Computed values

When Rb₃Ca₂UTe₆ (#12) is calculated with r²SCAN+rVV10, the net magnetization is 0.0 μB per atom.